First-principles data

At the PBEsol level, a 2-atom cobalt nucleus on the surface of monolayer MoTe2 (best structure from the search, no reaction with the substrate) (remark: the same calculation in r2SCAN+rVV10 missed its lab check; an atom lies within the surface; includes the cost of raising sunken adatoms to the surface; a much lower form may have been missed; rests on an intact structure that is metastable against reacting with the surface; a cluster changed between flat and heaped in this method; the flat form isn't level) shows an energy per atom to break the cluster up completely into isolated adatoms on the surface of -0.50 eV and a binding energy of one atom to the rest of the adsorbed cluster, relative to an isolated adatom (positive if bound) of -1.00 eV.

At the r²SCAN+rVV10 level, a cluster of 3 Fe atoms on α-cristobalite SiO2(101) with 4.9 surface F per nm² (best structure from the search, no reaction with the substrate) (remark: this method missed its lab check; rests on an intact structure that is metastable against reacting with the surface) shows an energy per atom to break the cluster up completely into isolated adatoms on the surface of 1.56 eV, a binding energy of one atom to the rest of the adsorbed cluster, relative to an isolated adatom (positive if bound) of 2.43 eV, a formation energy per atom with respect to bulk metal of 3.14 eV and an average binding energy per atom of the supported cluster, free-atom reference (positive = bound) of 1.75 eV.